First-principles data

Compound & Space group & System & Theory & Remark & Result \\
\hline
RhSb & Pnma & (001) surface, 12.6 Å film & r²SCAN+SOC & doubtful: it includes the strain energy of another functional's geometry & E_surf 1.00 J m⁻² \\
Ni8SbSn2 & Immm & - & HSE06 & doubtful: it includes the strain energy of another functional's geometry & formation energy from the elements -0.14 eV/atom \\
Sn6SiO8 & I-4m2 & Bi substituting for Sn, 1 in 12 & r2SCAN & - & total spin magnetic moment of the cell 1 μB; maximum site-projected spin moment 0.127 μB \\
(001)-oriented CdSe5Sn4 surface & I4/mmm & slab thickness = 14.7 Å & HSE06 & doubtful: this k-mesh is coarse for a metal & work function φ 4.21 eV \\
Al2BaGe2La & P-3m1 & nickel incorporated on the aluminum sublattice (NiAl), 1 of 8 replaced & PBEsol & - & D(E) averaged from about 0.4 eV below to about 0.4 eV above EF 0.489 states/eV per atom \\
GaMnRh2 & P4/mmm & aluminum incorporated on the gallium sublattice (AlGa), 1 of 8 replaced & r2SCAN & - & substitution energy E_sub -0.71 eV \\
Mg2Pt3Sc2 & R-3m & - & MS1 & doubtful: it includes the strain energy of another functional's geometry & formation energy from the elements -1.03 eV/atom \\
platinum(II) sulfide & P42/mmc & rhenium incorporated on the platinum sublattice (RePt), 1 of 16 replaced & PBEsol & - & total spin magnetic moment of the cell 3 μB; maximum site-projected spin moment 1.451 μB \\
PbMn2Br6 & - & Cl substituting for Br (next to 3 Mn) in a sheet, 1 in 18 & r2SCAN & - & CBM depth below vacuum 3.69 eV \\
Na3BrI2 & Immm & - & HSEsol & - & calculated smallest direct gap 4.440 eV \\
ordered ScAs0.5Sb0.5 & P4/mmm & - & PBEsol & - & volume 22.2 Å³ per atom \\
Zr3Zn3N & Fd-3m & - & r2SCAN & - & formation energy from the elements -0.85 eV/atom \\
Sb4O5Cl2 & P21/c & Se substituting for Cl, 1 in 8 & TASK & - & total spin magnetic moment of the cell 1.018 μB; maximum site-projected spin moment 0.361 μB \\
(110)-oriented C5Ta3V2 surface & I4/mmm & slab thickness = 4.3 Å & HSE06 & - & D(E) averaged from about 0.2 eV below to about 0.2 eV above EF 0.298 states/eV per atom \\
AlCuFe & P4/nmm & - & rVV10 & doubtful: it includes the strain energy of another functional's geometry & formation energy from the elements -0.22 eV/atom \\
BaGa2Pd3 & P6/mmm & aluminum incorporated on the gallium sublattice (AlGa), 1 of 12 replaced & r2SCAN & - & D(E) averaged from about 0.4 eV below to about 0.4 eV above EF 0.309 states/eV per atom \\